DFT results

Hg(C₃H₂O₄)(OH)(H₂O)₂⁻ (aq) (seesaw, singlet, ligand bound by 1 carboxyl O; ligand, in any protonation state: malonate) was studied in B3LYP-D4/C-PCM with 12 explicit outer waters (remark: a structure keeps a stray imaginary mode), where its mean bond length from Hg to the ligand's carboxyl O equals 2.073 Å, its mean bond length from Hg to hydroxide equals 2.033 Å, its mean bond length from Hg to water equals 2.718 Å, its number of hydrogen bonds donated to the outer waters equals 3 and its number of hydrogen bonds accepted from the outer waters equals 7.